orthorhombic ScZnSn (Pnma, orthorhombic) was studied in DFT (LDA), where its density of states within about 0.4 eV of the Fermi level equals 0.540 states/eV per atom.
Zn substituting for Si in Ca4Al3Si (Pmm2) (1 in 4) was studied in DFT-PBEsol, where its density of states within about 0.4 eV of the Fermi level equals 0.606 states/eV per atom.
Within DFT-PBEsol, a neutral Fe-on-Pd antisite in FeCo2PdNi4 (P-4m2) (32-atom cell) is found to have a density of states within about 0.4 eV of the Fermi level of 1.122 states/eV per atom, a spin polarisation near the Fermi level of -58.70 %, a net spin moment of the cell of 37.79 μB and a largest spin moment on one atom of 2.731 μB.
Ga substituting for Zn in Ba4ZnIn2 (I4/mmm) (1 in 4) was studied in HSEsol, where its density of states within about 0.4 eV of the Fermi level equals 0.745 states/eV per atom.
S on the P site in cubic Ti$_4$P$_3$ (I$\bar{4}$3d, cubic) (1/12 substitution) was studied in DFT-PBEsol, where its density of states within about 0.4 eV of the Fermi level equals 0.715 states/eV per atom.
A neutral P interstitial in hexagonal PdMoP$_2$ (P6$_3$/mmc, hexagonal) (periodic cell with 32 atoms) was studied in DFT (r2SCAN), where its density of states within about 0.4 eV of the Fermi level equals 0.321 states/eV per atom.
Within DFT (r2SCAN), tetragonal WNi$_9$Sn$_2$ (P4/mmm, tetragonal) is found to have a density of states within about 0.4 eV of the Fermi level of 0.760 states/eV per atom.
Within DFT (r2SCAN), Sb on the P site (site 1 of 2) in TiP-type ZrP (1/16 substitution) is found to have a density of states within about 0.4 eV of the Fermi level of 0.330 states/eV per atom.
Sb substituting for Ge in Sn2GeSi2 (C2/m) (1 in 6) was studied in MS-B86bl (remark: doubtful), where its density of states within about 0.4 eV of the Fermi level equals 0.294 states/eV per atom.
Al substituting for Ga (14-fold site) in Ti4NbGa3 (I4/mmm) (1 in 12) was studied in DFT (r2SCAN), where its density of states within about 0.4 eV of the Fermi level equals 0.547 states/eV per atom.
Within OFR2, monoclinic Pt$_3$Ni$_5$ (C2/m, monoclinic) is found to have a density of states within about 0.4 eV of the Fermi level of 1.314 states/eV per atom, a spin polarisation near the Fermi level of -52.70 % and a largest spin moment on one atom of 0.794 μB.
Within DFT-PBEsol, Pb substituting for Nb in A15 Nb3Pt (Pm-3n) (16.7% Pb) is found to have a density of states within about 0.4 eV of the Fermi level of 0.865 states/eV per atom.